Simulation summary

formula & space group & method & formation energy from the elements [eV/atom] \\
\hline
Zn2AuGaO4 & P3m1 & r2SCAN & -1.29 \\